α-gallium mononitride, defect pair of a nitrogen vacancy and germanium on the gallium site, charge +1, spin 1/2, about C3v symmetry, nucleus: Ga with 4 N at 1.94 to 1.95 Å, 5.2 Å from the atom with the most spin
functional: r²SCAN on HSE06 geometries
remark: the isotropic part lacks core polarization; in a test radical the isotropic part was over 25% off the all-electron value
Fermi contact term for ⁶⁹Ga: -13.7 MHz
axial hyperfine coupling constant b of ⁶⁹Ga (with A∥ = a + 2b): 0.23 MHz

monoclinic gallium sesquioxide, osmium on the gallium site, charge +2, spin 3/2, on the Ga site with 6 O at a mean 2.00 Å, about Cs symmetry, nucleus: Ga with 4 O at 1.81 to 1.90 Å, 3.41 Å from the atom with the most spin, mean of 2 alike
functional: r²SCAN on HSE06 geometries
remark: the isotropic part lacks core polarization; in a test radical the isotropic part was over 25% off the all-electron value
Fermi contact term for ⁶⁹Ga: 14.7 MHz
axial hyperfine coupling constant b of ⁶⁹Ga (with A∥ = a + 2b): 1.63 MHz